Simulation summary

B4PAsSb2 [Pmm2], neutral P-on-Sb antisite (site 1 of 2), 64-atom cell | HSE | calculated largest energy gap near the Fermi level: 1.031 eV | calculated HOMO-LUMO energy gap ΔEHL: 1.031 eV
monoclinic YPb2SbO6 [C2/m], Zr_Y defect, 1 in 4 | HSE | calculated largest energy gap near the Fermi level: 3.359 eV | calculated HOMO-LUMO energy gap ΔEHL: 0.000 eV
trigonal Hf2SnS4Se2 [P-3m1], Te_Se defect, 1 in 8 | HSE06+D3(BJ) | calculated largest energy gap near the Fermi level: 0.640 eV | calculated HOMO-LUMO energy gap ΔEHL: 0.640 eV
rhombohedral KTlCl2 [R-3m], H_i^{0} defect, 28-atom cell | HSE | calculated largest energy gap near the Fermi level: 3.017 eV | calculated HOMO-LUMO energy gap ΔEHL: 3.017 eV | total spin moment ms of the cell: 1 Bohr magnetons | max. atomic spin moment ms: 0.743 Bohr magnetons
orthorhombic Cd3ZnSTe3 [Amm2], V_Te^{0} defect (next to 4 Cd), 32-atom cell | sX-LDA | calculated largest energy gap near the Fermi level: 1.393 eV | calculated HOMO-LUMO energy gap ΔEHL: 1.393 eV
tetragonal AgGaS2, Cu_Ga defect, 1 in 8 | HISS | calculated largest energy gap near the Fermi level: 2.000 eV | calculated HOMO-LUMO energy gap ΔEHL: 0.000 eV | total spin moment ms of the cell: 2 Bohr magnetons | max. atomic spin moment ms: 0.474 Bohr magnetons; vs observed: undoped AgGaS2 (chalcopyrite, I-42d): band gap = 2.6 eV (direct, approximate)
Cu3PS4 [I-42m] | r²SCAN | calculated largest energy gap near the Fermi level: 1.325 eV | calculated HOMO-LUMO energy gap ΔEHL: 1.325 eV
TaNbO5 [Cc] | r²SCAN | calculated largest energy gap near the Fermi level: 3.311 eV | calculated HOMO-LUMO energy gap ΔEHL: 3.311 eV
rhombohedral LiInPb2O6 [R3], Sn_In defect, 1 in 4 | LDA | calculated largest energy gap near the Fermi level: 0.501 eV | calculated HOMO-LUMO energy gap ΔEHL: 0.000 eV
monoclinic Ga5Al2Sb7 [Cm], Cd_Ga defect (site 2 of 5), 1 in 15 | r²SCAN | calculated largest energy gap near the Fermi level: 0.260 eV | calculated HOMO-LUMO energy gap ΔEHL: 0.000 eV
cubic Sr6TiO8 [Fm-3m], Ba_Sr defect, 1 in 12 | DD-r2SCANH | calculated largest energy gap near the Fermi level: 5.541 eV | calculated HOMO-LUMO energy gap ΔEHL: 5.541 eV
rhombohedral Mg3CdZn2S6 [R3m], O_S defect (site 5 of 6), 1 in 18 | HSE | calculated largest energy gap near the Fermi level: 3.024 eV | calculated HOMO-LUMO energy gap ΔEHL: 3.024 eV